Simulation summary

The reaction [C2H2N3]* + Hf(NMe2)4 → NMe2* + [C2H2N3]Hf(NMe2)3 (Hf(NMe2)4 = tetrakis(dimethylamido)hafnium) at a full inhibitor layer of 1,2,4-triazole (bound by triazole + OH* → C2H2N3* + H2O; 3.4 per nm²) on a-SiO2 with an OH site density of 4.1 sites/nm² (lateral cell area 1.45 nm², under 10 Pa of gas) was studied in transition-state theory on rev-vdW-DF2//r2SCAN+rVV10 (remark: not checked against measurements; from a constrained structure, not a true saddle; one patch of a glass that a learned potential made; the slab has a lower form; with estimated vibrations), where its Arrhenius activation energy for reaction from the adsorbed state (250 °C) equals 0.86 eV, its log10 of the rate constant from the adsorbed state in s⁻¹ at 250 °C equals 4.9, its log k_b (base 10, backward reaction, s⁻¹) at 250 °C equals -2.0 and its log10 of the reactive sticking coefficient at 250 °C equals -9.3.
Within HSE06 on r2SCAN geometries, 4H-SiC (P63mc) with a substitutional Sn concentration of 3.0×10²¹/cm³ (6.25% of C lattice sites) (periodic neutral impurity centers of 3m symmetry, hexagonal site with a first shell of 4 Si, pristine r2SCAN lattice vectors, non-SOC calculation) (remark: not checked against measurements) is found to have a calculated undoped band-gap energy E_g0 of 3.137 eV.
Within r2SCAN+rVV10, an adsorbed Cu monomer on a pseudomorphic Au double layer on Ru(0001) (remark: the added element's arrangement is assumed) is found to have a d_min(adatom–Au) at the saddle point of the lowest-energy hopping path of 2.43 Å, a height h at the TS of the most favorable hop, above the top atom of the clean surface of 1.90 Å, a Bader charge at the transition state for the most favourable hop of 0.38 e and an adatom local spin magnetic moment, magnitude, by Hirshfeld analysis at the saddle of the minimum-barrier hop of 0.00 μ_B.
Within rev-vdW-DF2, the band of the wag of NH2 bonded to two Si (one mode per cell) at the reacting site before the step N-MoCl4* + NH3 → N-MoCl3(NH2)* + HCl (earlier: MoCl5 binds at N-H and loses Cl as HCl; one surface proton had also moved) on β-Si3N4(0001) with 6.0 NH2/nm² and 6.0 NH/nm² (cell area 1.5 nm²) (remark: such values missed their lab check in r2SCAN+rVV10) is found to have a ν̃_harm of 1223 cm⁻¹.
An O atom (bonded to 1 In, 1 Ga and 2 Zn; 3.28 Å from the defect) at an O vacancy holding two H (charge +2; as one H on metal and a hydroxyl; the missing O was bonded to 2 In and 1 Ga; nearest metals Ga at 1.8 Å, In at 2.1 Å, In at 3.0 Å, Ga at 3.7 Å and Ga at 3.7 Å) in a-InGaZnO4 was studied in DFT (r2SCAN) (remark: not checked against measurements; a learned potential made the glass; without the cell's charged background, about 0.2 eV higher per unit of positive charge; with the core hole its sign may differ), where its ΔE_B(O 1s, initial state) with respect to the pristine-film O average equals 0.18 eV and its O 1s binding energy shift in the initial-state approximation, relative to the same atom without the defect equals 0.40 eV.
Within transition-state theory on rev-vdW-DF2//r2SCAN+rVV10, the reaction O-H* + Hf(NMe2)4 → O-Hf(NMe2)3* + HNMe2 (Hf(NMe2)4 = tetrakis(dimethylamido)hafnium) at a full inhibitor layer of trimethoxy(propyl)silane (bound by Si(nPr)(OMe)3 + H* → SiC5H13O2* + CH4O; 2.0 per nm²) on OH-terminated a-WO3 (4.1 OH/nm²) as a model for tungsten native oxide (lateral cell area 1.46 nm², under 10 Pa of gas) (remark: not checked against measurements; from a constrained structure, not a true saddle; its electronic state is in doubt; one patch of a glass that a learned potential made; with estimated vibrations) is found to have an Arrhenius activation energy for reaction from the adsorbed state (250 °C) of 1.01 eV and a log10 of the rate constant from the adsorbed state in s⁻¹ at 250 °C of 3.7.
the gas-phase dissociative ionization e⁻ + SiF3(hfac) → SiF3 + hfac⁺ (rearranged) + 2 e⁻ (hfac: hexafluoroacetylacetonato) was studied in ωB97M-V//ωB97X-D3(BJ) (remark: not checked against measurements), where its thermodynamic threshold energy at 0 K equals 14.70 eV.
The initial uptake of MoCl5 after the inhibitor diethyl disulfide (100 Pa; a layer with a one-molecule gap in each cell wherever it stays) on uncovered Mo(110) vs. NH2/NH-terminated amorphous Si3N4 (4.3 and 4.3 per nm² respectively) (precursor partial pressure 10 Pa) was studied in transition-state theory on rev-vdW-DF2//r2SCAN+rVV10 (no better than guessing on published processes) (remark: this method missed its lab check on sticking probabilities; first steps on ideal surfaces, not a film's selectivity; one patch of a glass that a learned potential made; the slab has a lower form; this approach missed its lab check on selectivity; uptake on Mo(110) is rough; uptake on Si3N4 may be too high), where its log10 of the Mo(110)/Si3N4 uptake rate ratio at 250 °C equals 0.0 and its log10 of the Mo(110)/Si3N4 uptake rate ratio at 400 °C equals 0.5.
A freestanding 0.19-nm-thick (100)-oriented thin film of cubic Rh (rhodium) (Fm-3m) (1 atom thick, at 300 K, current in the [001] direction) was studied in DFT (r2SCAN) (remark: not checked against measurements; magnetic here, unlike the bulk, perhaps spuriously), where its ballistic conductance normalised to width equals 7.23 G₀/nm, its ballistic conductance per unit cross-sectional area equals 2.95 ×10¹⁵ S/m², its ballistic conductance per unit area normalised by its bulk value equals 1.24, its relative conductivity σ/σ_bulk (constant-τ approximation, same τ for both) equals 1.22 and its ratio of majority-spin to total ballistic conductance equals 26 %.
the isolated neutral Sc–I diatomic system (zero of energy at infinitely separated atoms, lowest electronic state obtained) was studied in scalar-relativistic PBE0 (remark: not checked against measurements), where its interaction energy ΔE_int at 2 Å equals 0.760 eV, its interaction energy ΔE_int at 2.2 Å equals -1.882 eV and its interaction energy ΔE_int at 2.4 Å equals -3.063 eV.
Within PBE0-D3(BJ)/SMD//B3LYP-D4 with no outer waters, the aqueous conversion of [Al(C5H9NO2)(OH)(H2O)4]²⁺ (octahedral, singlet, ligand bound by 1 carboxyl O, protonated at amine N) to [Al(C5H8NO2)(H2O)4]²⁺ (octahedral, singlet, ligand bound by 1 amine N and 1 carboxyl O) (balanced by liquid water; ligand, in any protonation state: L-prolinate) (remark: not checked against measurements) is found to have a ΔG°(25 °C) of 6.8 kJ/mol.
Within DFT (r2SCAN), Ag on B's site in TiB2 (P6/mmm) is found to have a Bader charge on Ag of -1.08 e, an Ag magnetic moment of 0.0 μ_B, a defect relaxation volume of 17.0 Å^3, a nearest Ag–B separation of 2.00 Å and a nearest Ag–Ti separation of 2.50 Å.